First-principles data

At the vdW-DF2 level, a substitutional Hf impurity at the Lu site (Hf_Lu) in LuAuAl in P31m (sublattice concentration 1/9) (remark: doubtful: it includes the strain energy of another functional's geometry) shows a substitution energy of 0.93 eV.
At the DFT (r2SCAN) level, Ti substituting for Sc (site 2 of 3) in Sc5Si6 in P2/m (1 in 20) shows a substitution energy of 0.42 eV.
At the DFT-LDA level, Cd substituting for Si (site 2 of 2) in 4H-SiC in P63mc (1 in 16) (remark: doubtful: it includes the strain energy of another functional's geometry) shows a substitution energy of 5.79 eV.
According to MS0, Mo substituting for Sn in α-Sn in Fd-3m (1 in 32) (remark: doubtful: it includes the strain energy of another functional's geometry) has a substitution energy of 3.33 eV.
According to DFT (r2SCAN), Mn substituting for Fe in Hf2Fe2Zn in P4/mbm (1 in 12) (remark: doubtful: it includes the strain energy of another functional's geometry) has a substitution energy of 0.21 eV.
According to hybrid DFT (HSE06), a substitutional As impurity at the P site (As_P) (site 2 of 3) in SrP₂ in P2₁/c (sublattice concentration 1/24) (remark: doubtful: it includes the strain energy of another functional's geometry) has a substitution energy of 0.11 eV.
At the DFT (PBEsol) level, a substitutional Na impurity at the La site (Na_La) in anti-ThCr2Si2-type La₂BiO₂ (sublattice concentration 1/10) shows a substitution energy of 3.95 eV.
According to DFT-LDA, a substitutional Cl impurity at the F site (Cl_F) in Cs₄HF₃ in Pm3̄m (sublattice concentration 1/12) (remark: doubtful: it includes the strain energy of another functional's geometry) has a substitution energy of 1.82 eV.
At the r2SCAN+rVV10 level, Cd substituting for Ga (site 4 of 4) in InGa4Al3Sb8 in R3m (1 in 16) shows a substitution energy of 0.72 eV.
According to hybrid DFT (HSE06), In substituting for Si in chalcopyrite MgSiAs2 in I-42d (1 in 16) (remark: doubtful: it includes the strain energy of another functional's geometry) has a substitution energy of 1.04 eV.
According to DFT (PBEsol), Sn substituting for In in Ca2Zn4InGa3 in P-4m2 (1 in 4) (remark: doubtful) has a substitution energy of -0.01 eV.
According to PET-OMat-S (machine-learned potential), a substitutional Cu impurity at the Al site (Cu_Al) in WAl₁₂ in Im3̄ (sublattice concentration 1/48) has a substitution energy of 0.41 eV.
According to AM05, a substitutional Au impurity at the Ge site (Au_Ge) in A15 niobium-germanium (sublattice concentration 1/8) (remark: doubtful: it includes the strain energy of another functional's geometry) has a substitution energy of 0.87 eV.
At the DFT (r2SCAN) level, a substitutional Fe impurity at the Mo site (Fe_Mo) (site 1 of 3) in ordered MoS₀.₅Te₁.₅ in P6̄m2 (sublattice concentration 1/12) (remark: doubtful: it includes the strain energy of another functional's geometry) shows a substitution energy of 2.42 eV.
At the r2SCAN+D3(BJ)-ATM level, a substitutional Cl impurity at the O site (Cl_O) in LiBi₃O₄At₂ in C2 (sublattice concentration 1/12) (remark: doubtful) shows a substitution energy of 2.54 eV.
According to MS1, a substitutional Mo impurity at the Al site (Mo_Al) in PdAl₂ in Fm3̄m (sublattice concentration 1/32) (remark: doubtful: it includes the strain energy of another functional's geometry) has a substitution energy of 2.82 eV.